Calculated properties

[RPBE] 1T-vanadium diselenide: V spin moment = 0.95 μB